DFT results

Formula, Space group, System, Theory, Remark, Result
Bi3Au8La, R3m, -, r2SCAN, -, formation energy per atom -0.24 eV atom⁻¹
Sr3P2 (strontium phosphide), I-42d, -, r2SCAN, -, shear modulus μ 23 GPa; Young's modulus (Y) 56 GPa
Tl4Si5O12, C2/c, -, "G0W0@r²SCAN, before the exciton", -, computed fundamental gap from G0W0 without electron–hole interaction 5.41 eV
TlScS2, P63/mmc, -, r²SCAN+rVV10, -, incompressibility 59 GPa
B1 terbium monotelluride, -, -, r²SCAN+rVV10, 4f levels left out, computed band gap 0.00 eV
BiAlCdTe, R3m, "temperature: 900, bands: hse06, carriers: electrons, doping: 19", "strained cells' levels (r²SCAN, without spin-orbit coupling)", -, deformation potential constant E1 for electrons 6.2 eV
SnSc2Te4, R-3m, -, r²SCAN+rVV10, -, mean atomic volume 30.7 Å^3/atom
Ca3Al2O6 (tricalcium aluminate), R-3, -, HSE06, -, computed minimum vertical gap between the valence and conduction bands 4.97 eV
Au2O3 (gold(III) oxide), Fdd2, -, r2SCAN, -, "phononic thermal conductivity κph parallel to the crystallographic a axis at 300 K from the BTE at the r2SCAN level 51.10 W m⁻¹ K⁻¹; phonon thermal conductivity along b at 300 K from r²SCAN Boltzmann transport calculations 38.60 W m⁻¹ K⁻¹; lattice contribution to the c-axis thermal conductivity at 300 K from Boltzmann transport theory at the r2SCAN level 19.14 W m⁻¹ K⁻¹; cutoff MFP giving half of the total lattice thermal conductivity at 300 K by the BTE with the r2SCAN meta-GGA 133.3 nm; isotropic average of the lattice thermal conductivity tensor at 300 K without isotopic disorder (phonon Boltzmann equation, r2SCAN meta-GGA) 36.30 W m⁻¹ K⁻¹; four-phonon scattering fraction for heat-carrying modes at 300 K from the Boltzmann transport equation with r2SCAN 4.5 %"
Cd3Ti4, I4/mmm, -, r2SCAN, -, computed band gap 0.00 eV
AuSbF6, R-3, -, r2SCAN, -, magnetic moment per atom 0.00 μB per atom
NaPt2Se3, P63mc, -, phonons at Γ and the response to a field (r²SCAN+rVV10), -, static dielectric constant εs (AMSET input) 13.7; polar phonon effective energy ħω_eff 19 meV